| crystal | system | theory | remark | quadrupole coupling C_Q of ¹⁷O [MHz] | field-gradient asymmetry η |
|---|---|---|---|---|---|
| amorphous InGaZnO4 with a low mass density of 5.53 g cm⁻³ | O atom (bonded to 2 In and 1 Zn at 1.87 to 2.14 Å), defect-free, quenched sample 5 | r2SCAN meta-GGA | such values missed their lab check; a learned potential made the glass | 3.46 | 0.89 |